First-principles data

crystal & space group & system & theory & remark & result & measured \\
\hline
Cd5ZnTe2S2Se2 & Cm & - & PET-OMat-S (machine-learned potential) & - & cell volume per atom 29.4 Å³ per atom & - \\
MnRh$_2$Al$_3$ & P4/mmm & +3% equibiaxial strain in (110), other strain components zero & MACE-MPA-0 (machine-learned potential) & - & strain energy per atom 22.00 meV per atom; mean in-plane stress (negative in compression) 8.218 GPa & - \\
MgCuNiAl & F-43m & lattice parameters set to MgPtNiAl values & LDA & - & DOS within ~0.2 eV of E$_F$ 0.358 states/eV per atom; mean Fermi velocity ⟨v$_F$⟩ 8.705 10⁵ m/s; largest atomic spin magnetic moment 0.000 μ_B & - \\
TaTi2W3 & P4/mmm & - & MACE-MPA-0 (machine-learned potential) & - & softest optical mode frequency at q = 0 (negative if unstable) 67.07 cm-1 & - \\
TiSiCSn & R3m & - & HSE06 & - & formation enthalpy 0.59 eV/atom & - \\
Ti$_2$SnN & R-3m & - & LDA & without LO-TO splitting & highest optical phonon frequency at Γ 626 cm-1 & - \\
HfVSn & I4/mmm & - & r2SCAN & - & softest optical mode frequency at q = 0 (negative if unstable) 75.82 cm-1 & - \\
ZrW$_2$O$_8$ & P-3m1 & - & N12 & - & average ε$_∞$ 3.534; n$_∞$ (orientational average) 1.880; birefringence (n$_e$ − n$_o$) -0.124 & - \\
SrLa$_2$ZnO$_5$ & I4/mcm & - & r²SCAN+D3(BJ)-ATM & - & average ε$_∞$ 4.348; n$_∞$ (orientational average) 2.085; birefringence (n$_e$ − n$_o$) -0.049 & - \\
YAlN2 & P3m1 & - & MS2 & - & calculated bandgap 1.96 eV & - \\
CaAg3Au2 & Imm2 & - & PET-OMAD-S (machine-learned potential) & - & bulk modulus B$_0$ 96 GPa & - \\
SiGeO$_4$ & P1 & - & PBEsol & - & softest optical mode frequency at q = 0 (negative if unstable) 61.82 cm-1; average ε$_∞$ 2.799; n$_∞$ (orientational average) 1.673 & - \\
Ta$_2$BP & P6$_3$/mmc & - & AM05 & - & formation enthalpy -0.94 eV/atom & - \\
ScPt$_2$Zn & I4/mmm & -0.75% uniaxial strain parallel to [100] & HSE06 & - & cell volume per atom 15.7 Å³ per atom & - \\
LaHS$_2$ & P2$_1$/m & uniaxial [100] strain of -3%, laterally clamped & HISS & - & calculated bandgap 3.61 eV & - \\
Mg$_3$N$_2$ & P-3m1 & - & LC-ωPBE & - & calculated min. direct gap 8.206 eV & Mg3N2 (anti-bixbyite, Ia-3): band gap = 2.8 eV \\